Computed values

| Formula | Space group | System | Functional | Remark | Result |
|---|---|---|---|---|---|
| BN | F-43m | Mg on B's site, charge 0, spin 1/2, about C3v symmetry, nucleus: N with 3 B at 1.50 to 1.51 Å and 1 Mg at 1.82 Å, 3.02 Å from the atom with the most spin, mean of 3 alike | PBEsol on HSE06 geometries | - | ¹⁴N isotropic hyperfine coupling constant 0.42 MHz; ¹⁴N anisotropic hyperfine constant b (A∥ = a + 2b) 1.87 MHz; e²Qq/h (¹⁴N) -3.08 MHz; net spin within the atom's Voronoi cell 0.031 electrons |
| wurtzite GaN | - | complex of a Cd dopant on a Ga site and an In dopant on a Ga site, charge 0, spin 1/2, about Cs symmetry, nucleus: N with 2 Ga at 1.89 Å, 1 In at 2.11 Å and 1 Cd at 2.14 Å, 3.39 Å from the atom with the most spin | r²SCAN on HSE06 geometries | in a test radical the isotropic part was over 25% off the all-electron value | ¹⁴N isotropic hyperfine coupling constant 10.1 MHz; ¹⁴N anisotropic hyperfine constant b (A∥ = a + 2b) 7.43 MHz |
| w-AlN | - | complex of a Si dopant on an Al site and a N vacancy, charge -1, spin 1/2, about Cs symmetry, nucleus: N with 1 Si at 1.87 Å and 3 Al at 1.90 to 1.93 Å, 4.13 Å from the atom with the most spin, mean of 2 alike | r²SCAN on HSE06 geometries | in a test radical the isotropic part was over 25% off the all-electron value | ¹⁴N isotropic hyperfine coupling constant 11.1 MHz; ¹⁴N anisotropic hyperfine constant b (A∥ = a + 2b) 0.97 MHz |
| beta-Si3N4 | - | complex of a Mg dopant on a Si site and a P dopant on a Si site, charge +1, spin 1, about C1 symmetry, nucleus: N with 2 Si at 1.72 to 1.74 Å and 1 Mg at 1.98 Å, 3.17 Å from the atom with the most spin | HSE06 | - | ¹⁴N isotropic hyperfine coupling constant 10.2 MHz; ¹⁴N anisotropic hyperfine constant b (A∥ = a + 2b) 16.8 MHz; e²Qq/h (¹⁴N) 4.78 MHz; EFG asymmetry parameter η 0.64; net spin within the atom's Voronoi cell 0.709 electrons; spin-up minus spin-down s occupation in the atom's PAW sphere 0.016 electrons |
| ZrSiO4 | No. 141 | complex of a La dopant on a Zr site and a N dopant on an O site, charge +1, spin 1/2, about C1 symmetry, nucleus: N with 1 O at 1.37 Å, 1 Si at 1.81 Å, 1 Zr at 2.26 Å and 1 La at 2.64 Å, part of the defect and with the most spin | PBEsol on HSE06 geometries | a lower, rearranged state exists | ¹⁴N isotropic hyperfine coupling constant 26.4 MHz; ¹⁴N anisotropic hyperfine constant b (A∥ = a + 2b) 31.0 MHz; e²Qq/h (¹⁴N) -5.93 MHz; net spin within the atom's Voronoi cell 0.575 electrons |
| sinoite (Si2N2O) | - | Mn dopant on a Si site, charge 0, spin 3/2, about C1 symmetry, nucleus: N with 2 Si at 1.71 to 1.72 Å and 1 Mn at 1.82 Å, 1.82 Å from the atom with the most spin | HSE06 | - | ¹⁴N isotropic hyperfine coupling constant -5.59 MHz; ¹⁴N anisotropic hyperfine constant b (A∥ = a + 2b) -1.67 MHz; e²Qq/h (¹⁴N) -2.62 MHz; EFG asymmetry parameter η 0.64; net spin within the atom's Voronoi cell -0.005 electrons; spin-up minus spin-down s occupation in the atom's PAW sphere -0.006 electrons |
| rock-salt MgO | - | complex of a N dopant on an O site and a H interstitial defect, charge -1, spin 1/2, about Cs symmetry, nucleus: N with 6 Mg at 2.03 to 2.06 Å, part of the defect, 3.43 Å from the atom with the most spin | r²SCAN on HSE06 geometries | this charge is never the stable one; in a test radical the isotropic part was over 25% off the all-electron value | ¹⁴N isotropic hyperfine coupling constant -0.41 MHz; ¹⁴N anisotropic hyperfine constant b (A∥ = a + 2b) 0.05 MHz |